{"formula": "rutile GeO₂", "sg": "#136", "case": "Ru-for-Ge substitution, charge 0, spin 1, about D2h symmetry, nucleus: Ge with 6 O at 1.86 to 1.91 Å, 3.46 Å from the atom with the most spin, mean of 4 alike", "xc": "PBEsol on HSE06 geometries", "quadrupole coupling eQVzz/h of ⁷³Ge [MHz]": 16.3, "net spin on the atom (in its Voronoi cell) [electrons]": 0.003}